beta-Ga2O3, vacancy–C defect pair (V_O–C_O), O sites: CN = 3 to Ga, d_avg = 1.91 Å, and CN = 4 to Ga, d_avg = 2.01 Å, M = 1 μB (q = +1), 0 μB (q = 0), metastable at q = +1 by HSE06 + one-dimensional multiphonon theory (remark: one charge is never the lowest (negative U); the host also self-traps holes; from an extrapolated curve; such values missed their lab check badly, and real capture can be far faster) => direct NMP hole capture cross section, 300 K, charge state 0 6.3e-19 cm², direct NMP hole capture cross section, 150 K, charge state 0 2.4e-19 cm², direct NMP hole capture cross section, 450 K, charge state 0 2.1e-18 cm², direct multiphonon hole capture coefficient at 300 K for the defect in charge state 0 3.8e-12 cm³/s, thermal activation energy of σ_p near 300 K, hole capture by the defect in charge state 0 0.06 eV
HfZrO4 in Pc, La on Zr's site next to La on Zr's site, polar orthorhombic phase, Hf and Zr in alternate (001) planes, charge -1, spin 1/2, about C1 symmetry, nucleus: O with 1 O at 2.06 Å, 2 Hf at 2.17 to 2.36 Å and 2 Zr at 2.23 to 2.27 Å, 2.06 Å from the atom with the most spin by DD-PBE0 on HSE06 geometries (remark: this charge is never the stable one) => ¹⁷O hyperfine coupling (A_xx + A_yy + A_zz)/3 -72.8 MHz, anisotropic ¹⁷O hyperfine coupling constant b (A∥ = a + 2b) -65.6 MHz, C_Q(¹⁷O) -6.29 MHz, N↑ − N↓ in the atom's Voronoi cell 0.402 electrons
CH3CH2CH2C adsorbate on Al/Cu-terminated θ-phase CuAl2(101) by rev-vdW-DF2 (remark: this method missed its lab check) => ΔE_f [CH4(g)/H2(g) reference] 3.51 eV
Zn2SnO4 (P4122) containing 7.7×10²⁰ cm⁻³ substitutional W on Zn sites (3.12% site fraction), periodic neutral impurity centers of point group 2, first coordination shell of 6 O, pristine r2SCAN lattice vectors, non-SOC calculation by LAK on r2SCAN geometries (remark: not checked against measurements; one dopant per cell can't show mixed charge states) => number of delocalised electrons contributed per dopant 1
GeS2 in the amorphous state, one Cl2 molecule, single-cell bottleneck, center-to-nearest-atom distance 1.77 Å in the pristine glass, closest approach 3.04 Å between Cl and S by r2SCAN on r2SCAN+rVV10 geometries (remark: not checked against measurements; a learned potential made the glass; for the intact gas, which may also react with the glass; the gas reacts beyond the saddle; the barrier is only a lower bound for its path) => gas permeation barrier, taken as the maximum insertion energy along the easiest path through the glass with respect to the free gas 0.88 eV, energy barrier for diffusion along the easiest path through the glass (highest point minus lowest-energy site) 0.91 eV
amorphous Ru54Al36C10, melt-quenched by DFT (PBEsol) (remark: a learned potential made the glass) => density of states at the Fermi level 0.65 states/(eV atom)
amorphous indium gallium zinc oxide with an atomic ratio of In:Ga:Zn = 2:1:2, In atom (neighbours O at 2.08, 2.13, 2.16, 2.17 and 2.19 Å; nearest metal Ga at 3.07 Å; 2.22 Å from the defect) at an O vacancy with one H 3.3 Å away (charge 0; as H on metal; the missing O was bonded to 1 In, 1 Ga and 1 Zn; the metals nearest to the vacant site are In at 1.7 Å, Zn at 2.1 Å, In at 2.2 Å, Ga at 3.4 Å and In at 3.5 Å) by HSE06 on r2SCAN geometries (remark: a learned potential made the glass; this form is never the stable one in HSE06) => atomic s spin population ρ_s in the PAW sphere 0.013 electrons, l = 1 projected spin population in the atom's PAW augmentation sphere 0.017 electrons, d-orbital spin population in the atom's PAW sphere 0.009 electrons
hydrogen in-diffusion at the Mo/Si-terminated tetragonal MoSi2(110) surface, 1.9 H atoms per nm², from the lowest-energy adsorption site to the lowest-energy subsurface site at depth ≤ 2.15 Å by r2SCAN+rVV10 on rescaled rev-vdW-DF2 geometries (remark: not checked against measurements) => ZPE-uncorrected overall barrier 1.39 eV
P-4m2 GaAlAs2 doped with 1.4×10²¹ cm⁻³ Mg (12.5% of the Al sites), long-range-ordered alloy, regularly spaced neutral dopants, constrained to the pristine r2SCAN cell, no SO coupling by TASK on r2SCAN geometries (remark: not checked against measurements) => height of the zone-center valley above the bottom of the conduction band in the pure host 0.159 eV, shift of the Γ-point conduction band valley relative to E_C after doping -0.026 eV, E_c(0.94 of Γ→M) − E_CBM in the undoped host 0.352 eV, change on doping in the energy of the conduction valley at 0.94 of the way from Γ to M relative to the band edge 0.015 eV
short-circuited TiC(111)/Pca2_1-Hf0.5Zr0.5O2(001)/TiC(111) heterostructure with each electrode terminated by its Ti plane, 8 cation planes thick, ordered alloy, rock-salt TiC strained to fit the film, abrupt single-domain model, polarization counted from cubic fluorite, polarized from bottom to top, with one O moved from the film's outermost layer into the electrode at the top interface, one per 79 Å², neutral cell, planes counted from the interface that the polarization points away from by r2SCAN+rVV10 (remark: not checked against measurements; an electrode reconstructed; the defect may be spread over several sites; the film became distorted at an interface) => average Bader charge of the cations in cation plane 1 2.20 e, average Bader charge of the cations in cation plane 2 2.67 e, average Bader charge of the cations in cation plane 3 2.67 e, average Bader charge of the cations in cation plane 4 2.67 e, average Bader charge of the cations in cation plane 5 2.67 e, average Bader charge of the cations in cation plane 6 2.64 e
bare InP(110), intact adsorbed SiMe3(NHSiMe3), coverage 0.68 per nm² by r2SCAN on r2SCAN+rVV10 geometries => vacuum level with the adsorbate relative to that of the adsorbate-free surface -0.87 eV
A-La2O3, N–Al defect pair (N_O–Al_La), charge state +2, 4-fold coordinated O site, C1 symmetry by RPBE at r2SCAN's lattice => bond length r(N–O) in the defect centre 1.390 Å, average Al–O bond length over 3 bonds to the defect Al 1.798 Å